{"compound": "(Zn, Sb) co-doped rutile TiO2 with 4 Zn and 8 Sb on Ti sites in 12 formula units", "system": "lowest arrangement found, stress-free, space group P42/mnm, the ideal rutile cell's axes a ≤ b, single domain at 0 K and fixed strain", "method": "r2SCAN+rVV10 with PBEsol's Born charges and ε∞", "remark": "this method missed its lab check; undoped rutile TiO2 comes out much too soft", "εr along b between E = −1 and +1 MV/cm": 13.0, "b-axis polarization induced by an electric field of 1 MV/cm [μC cm⁻²]": 1.07, "stored energy density U under an electric field of 1 MV/cm along b [J/cm³]": 0.54}
{"compound": "an N vacancy near the interface of SiO2 on Si3N4", "system": "1.8 Å into the amorphous Si3N4 from interface 1", "method": "HSE06", "remark": "one site in one model; a metastable level; the defect moves or rebonds away from this site; this method missed its lab check", "E(+1/0) − EV, with EV of amorphous Si3N4 [eV]": 2.47, "E(0/-1) − EV, with EV of amorphous Si3N4 [eV]": 2.34}
{"compound": "clean (111) surface of Pt", "system": "reaction F* + SiF3* → SiF4 (ligand's removal by a reducing agent's fragment; following SiF4 → SiF3* + F*; the grafted Si is bonded to one Pt of the surface), 1.07 nm² cell", "method": "r2SCAN+rVV10", "remark": "its electronic state is in doubt", "d(Si–F) at the TS (bond formed) [Å]": 2.17, "R(Si-Pt) in the transition-state geometry, bond broken [Å]": 2.32, "R(F-Pt) in the transition-state geometry, bond broken [Å]": 2.03, "νi(TS), lower bound [cm^-1]": 153}
{"compound": "Al3Ru2", "space_group": "I4/mmm", "system": "random substitution of aluminum by ruthenium, 12.0 per 100 lattice sites, or 20% of the Al sites, begun with parallel moments, atoms at rest, averaged over directions", "method": "PBEsol + Kubo-Greenwood", "remark": "a cell changed shape, which a film might not allow", "spin-resolved residual resistivity for spin aligned with the starting magnetization [micro-ohm cm]": 510, "residual resistivity ρ_↓ of the spin channel antiparallel to the initial magnetic moments [micro-ohm cm]": 500}
{"compound": "cobalt cluster (n = 4) on a bare AlN(10-10) substrate", "system": "lowest form found, unreacted with the surface", "method": "r2SCAN+rVV10", "remark": "this method missed its lab check", "island binding energy per atom with respect to well-separated adatoms (> 0 if bound) [eV]": 0.70, "adatom detachment energy (one atom, final state an isolated adatom) [eV]": 0.91, "average binding energy per atom of the supported cluster, free-atom reference (positive = bound) [eV]": 3.42, "E_2 + E_2 − EN (adsorbed clusters, N the total number of atoms) [eV]": 0.76}
{"compound": "Si3H8* → SiH3SiH2* + SiH3* over NiSi(111) terminated by Ni and Si, CO precoverage 8.6 nm⁻²", "system": "1.16 nm² cell", "method": "rev-vdW-DF2", "remark": "this method missed its lab check on clean surfaces' barriers; the surface itself rearranges; the barrier may be too high, as the path starts above the reactants' lowest state; the layer rearranges into a higher form than its reference, and a lower one may exist", "activation energy from the adsorbed reactant [eV]": 3.37}
{"compound": "β-Si3N4(0001) with 6.0 NH2 and 6.0 NH per nm²", "system": "band of the rock of NH2 bonded to Si (3 modes per cell) at the reacting site before the step N-H* + Mo(NtBu)2(NMe2)2 → N-Mo(NtBu)2(NMe2)* + HNMe2, 1.5 nm² cell", "method": "r2SCAN+rVV10", "remark": "such values missed their lab check in r2SCAN+rVV10", "harmonic wavenumber of the lowest mode in the band [cm^-1]": 874, "harmonic vibrational frequency of the band's highest mode [cm^-1]": 909}
{"compound": "Zn3MgSe4", "space_group": "P-43m", "system": "substitutional Ta impurity at the Zn site (Ta_Zn), an ordered alloy, in the growth that favours it most, with chemical potentials relative to the elements of -0.07 eV for Ta and -0.24 eV for Zn", "method": "r2SCAN with HSE06 band edges", "remark": "not checked against measurements", "E_f(q = +2, EF = E_VBM) [eV]": -0.44, "E_f(q = +1, EF = E_VBM) [eV]": 0.68, "defect formation energy at mid-gap [eV]": 2.00}
{"compound": "the aqueous cleavage of the Si-H bond of Si(SiH3)3-H (a cluster model of silicon) by HF", "system": "no further explicit waters, etchant at 1 mol/L, direct path with no adduct", "method": "PBE0-D3(BJ)/SMD//B3LYP-D4", "remark": "this method missed its lab check; the change with temperature is unreliable", "log10 of the per-bond transition state theory rate in s⁻¹ at 80 °C in 1 M etchant": -13.8}
{"compound": "Sc at the Σ17 (530)[001] STGB in bcc Mo", "system": "substituting on the most compressed Mo site, one solute atom per 0.87 nm²", "method": "r2SCAN", "remark": "this method missed its lab check", "solute binding energy relative to a substitutional site in bulk Mo, negative if bound [eV]": 0.35}
{"compound": "amorphous indium gallium zinc oxide with an atomic ratio of In:Ga:Zn = 1:4:1", "system": "O atom (bonded to 1 In, 2 Ga and 1 Zn at 1.88 to 2.20 Å), defect-free, quenched sample 3", "method": "HSE06 on r2SCAN geometries", "remark": "such values missed their lab check; a learned potential made the glass", "¹⁷O NMR quadrupolar coupling parameter C_Q [MHz]": 2.53}
{"compound": "α-cristobalite SiO2(101) with 4.9 single silanols per nm²", "system": "band of the Si-O stretch of OH bonded to Hf and Si (one mode per cell) at the reacting site after the step Hf-O-H* + GaMe3 → Hf-O-GaMe2* + CH4 (earlier: HfCl4 binds at O-H and loses Cl as HCl, then H2O replaces the grafted group's Cl with OH, releasing HCl (three times)), 1.6 nm² cell", "method": "rev-vdW-DF2", "remark": "not checked against measurements; the product may have lower forms", "IR intensity per cell from the dynamic dipole normal to the surface [km/mol]": 31}
{"compound": "non-crystalline WO3", "system": "reaction W-O + H2S → W-SH + H-O of one molecule with one W-O bond, at one 1.7 Å bond picked for a low transition state, with the attacked W bonded to 4 O, and the leaving O to 1 W, before the molecule comes", "method": "r2SCAN+rVV10", "remark": "a learned potential made the glass; its cells are open ones, with large voids", "atoms-in-molecules (AIM) charge on the W undergoing attack [e]": 2.91, "q_Bader(leaving O) [e]": -0.82}
{"compound": "gaseous AsN", "system": "name: arsenic mononitride", "method": "binary-encounter-Bethe (BEB) theory on Hartree-Fock orbitals with an ωB97M-V threshold", "remark": "not checked against measurements", "total electron impact ionisation cross-section at 12 eV [Å²]": 0.237, "total electron impact ionisation cross-section at 15 eV [Å²]": 1.19}
{"compound": "HfZrO4 (hafnium zirconate)", "space_group": "Cmmm", "system": "substitutional Pt impurity at the Zr site (Pt_Zr)", "method": "HSE06", "remark": "a charge may not be stable", "full width at half maximum of the emission band at 300 K for hole capture at charge -1 [eV]": 0.82}
{"compound": "substitutional fluorine impurity (F_O) in amorphous In-Ga-Zn-O of composition In:Ga:Zn = 3:1:1", "system": "mean over sites", "method": "DD-PBE0", "remark": "a learned potential made the glass; not checked against measurements; a lower hop is often missed; one hop doesn't show how mobile it is", "lowest energy barrier for one F jump between sites at charge state +1 [eV]": 1.50}